compound; system; functional; remark; impurity segregation energy from substitutional solution in bulk molybdenum, energetically most favourable site (negative if bound) [eV]
In in bcc Mo at the Σ = 3 symmetric tilt boundary, GB plane (111), rotation axis [1-10]; A = 0.69 nm² per solute; r²SCAN; this method missed its lab check; -1.17
Co at the Mo(001)/TiN(001) coincidence interface; 0.79 nm² of interface per solute atom, surface cell ratio 8:9, relative rotation 45°, residual TiN strain -0.7% / -0.7%; r²SCAN; "not checked against measurements; an idealized interface, with no sites tried inside the TiN"; -2.14
Cl at the Mo(110)/α-quartz SiO2(0001) coincidence interface with O-terminated SiO2; 1.19 nm² of interface per solute atom, surface cell ratio 17:6, relative rotation 4.7°, residual SiO2 strain -0.9% / -4.3%; r²SCAN; "not checked against measurements; an idealized interface, with no sites tried inside the SiO2; the partner has distorted"; -4.47